DFT results

Cu₅Mn₂O₁₈P₄ (C2, #5) by r2SCAN+U => b-axis hole mass m_h,b 0.68 m0, hole effective mass at 22° from the normal to the ab plane 32 m0
Cd₂K₂TeSe₂ (C2/m, #12) by r2SCAN+rVV10 => b-axis hole mass m_h,b 0.29 m0, hole effective mass at 4° from the normal to the bc plane 8.4 m0, hole mass 4° off the c-axis 17 m0